Calculated properties

formula & space group & system & method & remark & result \\
\hline
LuNi$_{4}$Sn & #216 & (100) surface plane & RPBE & on (100), next to Lu and Ni & dissociative adsorption barrier of gas-phase CO (RPBE) 0.39 eV; RPBE activation energy for CO* dissociation 1.95 eV; CO dissociation TS energy (RPBE) 0.39 eV; dissociative chemisorption energy of CO with fragments on neighbouring sites at the RPBE level -0.67 eV \\
Th$_{3}$Ni$_{2}$B$_{2}$C$_{3}$ & #139 & (001) surface plane & RPBE & on the first side of (001), with the saddle 1.27 eV below the gas & dissociative adsorption barrier of gas-phase CO (RPBE) 0.00 eV \\
MoNiB & #63 & (010) surface plane & RPBE & - & dissociative adsorption barrier of gas-phase CO (RPBE) 0.27 eV; RPBE activation energy for CO* dissociation 1.62 eV; CO dissociation TS energy (RPBE) 0.27 eV; DFT-RPBE adsorption energy E$_{ad}$ of molecularly adsorbed CO -1.35 eV; dissociative chemisorption energy of CO with fragments on neighbouring sites at the RPBE level -0.95 eV \\
LaRu2C2 & Fddd & (111) surface & RPBE & - & dissociative adsorption barrier of gas-phase CO (RPBE) 0.16 eV; RPBE activation energy for CO* dissociation 1.67 eV; CO dissociation TS energy (RPBE) 0.16 eV; DFT-RPBE adsorption energy E$_{ad}$ of molecularly adsorbed CO -1.51 eV; dissociative chemisorption energy of CO with fragments on neighbouring sites at the RPBE level -1.06 eV \\
Mn$_{4}$Ni$_{5}$Sb$_{4}$ & #215 & (110) surface plane & RPBE & on the Mn2Ni3Sb2 side of (110), nearest to Mn and Ni & dissociative adsorption barrier of gas-phase CO (RPBE) 1.17 eV; RPBE activation energy for CO* dissociation 2.56 eV; CO dissociation TS energy (RPBE) 1.17 eV; dissociative chemisorption energy of CO with fragments on neighbouring sites at the RPBE level -0.60 eV \\